Q: What does DFT (PBEsol) give for HgCd₃Mg₂Se₆ [P3m1]?
A: The volume is 27.6 Å³ per atom.

Task: estimate the r2SCAN+SOC result for Sc₄YLa₃Sb₄ [I4mm].
Answer: density of states within about 0.4 eV of the Fermi level 0.970 states/eV per atom

Task: estimate the r2SCAN+D3(BJ) result for PtZrSSe₃ [Pm] (in the unit cell of TiPtSSe₃).
Answer: lowest optical phonon at the zone centre (negative if imaginary) 88.38 cm⁻¹

Q: What does DFT (PBEsol) give for NbTi₂Zr₃N₆ [P3m1]?
A: The bulk modulus is 285 GPa.

Q: What does DFT (PBEsol) give for ordered ZnS₀.₆Te₀.₄ [I4̄m2]?
A: The volume is 22.4 Å³ per atom.

Q: What does DFT (PBEsol) give for Pt5Cu [P-62m]?
A: The density of states within about 0.2 eV of the Fermi level is 1.585 states/eV per atom, the shear modulus (Hill average) is 66.69 GPa, the Young's modulus (Hill average) is 184.4 GPa, the elastic constant C11 is 388.8 GPa, the elastic constant C12 is 226.3 GPa and the elastic constant C13 is 190.4 GPa.

Task: estimate the DFT (PBEsol) result for diplatinum silicide [I4/mmm] (ε_biax = +2.4% in the (100) plane, all other strains zero) (remark: without LO-TO splitting).
Answer: highest zone-center phonon frequency 303 cm⁻¹

Task: estimate the r2SCAN+D3(BJ)-ATM result for Cs2K2Cd4AsP3 [Cm].
Answer: calculated band gap 0.60 eV

Task: estimate the hybrid DFT (HSE06) result for ZnSn₂PbTe₄ [C2/m] (in the unit cell of CdSn₂ZnTe₄).
Answer: calculated band gap 0.00 eV

Task: estimate the DFT (PBEsol) result for Lu₄NO₃ [Pm3̄m] (in the unit cell of Sc₄NO₃).
Answer: density of states within about 0.2 eV of the Fermi level 0.215 states/eV per atom

Q: What does mBJ give for ordered Mg₀.₂₅Cd₀.₅Zn₀.₂₅S [Pmm2]?
A: The calculated band gap is 3.23 eV.

Task: estimate the DD-PBE0 result for beryllium sulfide [P3̄m1] ((0001) biaxial strain, ε = -3%).
Answer: calculated smallest direct gap 6.566 eV

Q: What does MACE-MPA-0 (machine-learned potential) give for ordered ZnS₀.₅Se₀.₅ [P4̄m2] (at 3 GPa) (remark: without LO-TO splitting)?
A: The highest zone-center phonon frequency is 316 cm⁻¹.

Q: What does r2SCAN+rVV10 give for SnAu₄ [I4/m]?
A: The density of states within about 0.4 eV of the Fermi level is 0.302 states/eV per atom.

Task: estimate the DFT (r2SCAN) result for AgYSe₂ [P2/m] (in the unit cell of YAgS₂).
Answer: mean distance to the nearest neighbour 2.604 Å and mean distance from the Se site to its 5 nearest neighbours 2.716 Å

Q: What does hybrid DFT (HSE06) give for Fe₃Mn₂ [Fmmm] (remark: doubtful: it relaxed to a cell whose proportions differ from the given one's by over 8%)?
A: The volume is 14.5 Å³ per atom.